Calculated properties

We ran hybrid DFT (HSE06) on the (010) surface of NbCoGe (Pnma) (7.4 Å film) (remark: doubtful: it includes the strain energy of another functional's geometry) and found that its surface energy is 2.79 J/m2.